Simulation summary

MnFePt3Ni3 (P-4m2), Li substituting for Mn, 1 in 4 / r²SCAN / density of states within about 0.4 eV of the Fermi energy: 0.504 states/eV per atom / degree of spin polarisation around E_F: -32.37 % / total spin moment m_s of the cell: 37.99 μB / largest atomic spin magnetic moment: 3.986 μB
SrY2Al9 (R-3m), V_{Al}^× center (site 1 of 3), supercell size: 48 atoms / MS-PBEl / density of states within about 0.4 eV of the Fermi energy: 0.430 states/eV per atom